Simulation summary

r²SCAN+rVV10 run on Ru(0001), with a quarter layer of O in hcp hollows (2×2), surface Ru atom (bonded to O and 9 Ru, and to Mo of the adsorbate; 1.3 Å below the adsorbate-free surface's top heavy atom) beside intact adsorbed Mo(NtBu)2(NMe2)2, coverage 0.57 per nm² finished: length of the Ru–O bond = 2.06 Å, shortest Ru-Ru bond distance = 2.51 Å, maximum Ru–Ru bond length = 2.74 Å, Ru–Mo bond length to the adsorbate = 2.64 Å